Computed values

alpha-Ge, substitutional Co dopant, at the measured lattice, charge -2, spin 3/2, about Td symmetry, nucleus: Ge with 4 Ge at 2.44 to 2.45 Å, 6.18 Å from the atom with the most spin, mean of 12 alike by HSE06 (remark: the isotropic part lacks core polarization) → isotropic ⁷³Ge hyperfine constant -2.85 MHz, b(⁷³Ge) (hyperfine tensor with A∥ = a + 2b) -0.17 MHz
alpha-quartz GeO2, N–Y complex (N_O–Y_Ge), charge 0, spin 1, about C1 symmetry, nucleus: Ge with 3 O at 1.74 Å and 1 N at 1.87 Å, 1.87 Å from the atom with the most spin by DD-PBE0 on HSE06 geometries (remark: the isotropic part lacks core polarization) → isotropic ⁷³Ge hyperfine constant 22.1 MHz, b(⁷³Ge) (hyperfine tensor with A∥ = a + 2b) 0.66 MHz